DFT results

When an In atom (bonded to 6 O; to 5 O without the defect; 3.84 Å from the defect) at an O vacancy holding one H (charge +1; as H on metal; the missing O was bonded to 1 In and 2 Ga; nearest metals Ga at 1.7 Å, Ga at 2.1 Å, In at 2.5 Å, Ga at 3.0 Å and Zn at 3.6 Å) in amorphous oxide with a metal composition of In:Ga:Zn = 3:2:1 is calculated with DFT-r2SCAN (remark: not checked against measurements; a learned potential made the glass; without the cell's charged background, about 0.2 eV higher per unit of positive charge; with the core hole its sign may differ), the In 1s binding energy shift in the initial-state approximation, relative to the In mean in the pristine film is 0.56 eV and the initial-state chemical shift of the In 1s XPS binding energy from the same atom's defect-free value is -0.03 eV.

We ran DFT-r2SCAN on an In atom (with a share of the trapped electrons; neighbours O at 2.04, 2.09 and 2.11 Å; nearest metal In at 2.88 Å; 1.65 Å from the defect) at an O vacancy (charge 0; the missing O was bonded to 3 In; nearest metals In at 1.6 Å, In at 1.7 Å, In at 2.0 Å and In at 3.8 Å) in In-Zn-O in the amorphous phase (In:Zn at. ratio 5:1) (remark: not checked against measurements; a learned potential made the glass; with the core hole its sign may differ) and found that its In 1s binding energy shift in the initial-state approximation, relative to the In mean in the pristine film is 0.47 eV and its initial-state chemical shift of the In 1s XPS binding energy from the same atom's defect-free value is 0.80 eV.

When an In atom (bonded to 6 O; 3.95 Å from the defect) at an O vacancy holding one H (charge +1; as H on metal; the missing O was bonded to 2 In and 2 Zn; nearest metals Zn at 2.0 Å, In at 2.1 Å, In at 2.4 Å, Zn at 2.5 Å and Zn at 3.5 Å) in amorphous In-Ga-Zn oxide (In:Ga:Zn = 2:1:3) is calculated with DFT-r2SCAN (remark: not checked against measurements; a learned potential made the glass; without the cell's charged background, about 0.2 eV higher per unit of positive charge; with the core hole its sign may differ), the In 1s binding energy shift in the initial-state approximation, relative to the In mean in the pristine film is -0.06 eV and the initial-state chemical shift of the In 1s XPS binding energy from the same atom's defect-free value is 0.02 eV.

When an In atom (bonded to 5 O; 2.97 Å from the defect) at an O vacancy with one H 2.2 Å away (charge -1; as H on metal; the missing O was bonded to 1 In and 2 Ga; the metals nearest to the vacant site are Ga at 1.0 Å, Ga at 1.8 Å, In at 2.7 Å, In at 3.0 Å and Zn at 3.4 Å) in amorphous oxide with a metal composition of In:Ga:Zn = 2:1:1 is calculated with DFT-r2SCAN (remark: not checked against measurements; a learned potential made the glass; metals trap two of the electrons, and in HSE06 such forms are almost never as stable as charge +1; without the cell's charged background, about 0.2 eV higher per unit of positive charge; with the core hole its sign may differ), the In 1s binding energy shift in the initial-state approximation, relative to the In mean in the pristine film is 0.36 eV and the initial-state chemical shift of the In 1s XPS binding energy from the same atom's defect-free value is -0.03 eV.